Simulation summary

single Co adatom on clean TaC(100) / r2SCAN+rVV10 (remark: functionals disagree on its spin) / distance to the nearest C atom (at its lowest site): 1.82 Å / height above the clean surface's outermost atom (at its lowest site): 1.71 Å / Bader charge (at its lowest site): -0.04 e / magnitude of its Hirshfeld spin moment (at its lowest site): 2.21 μB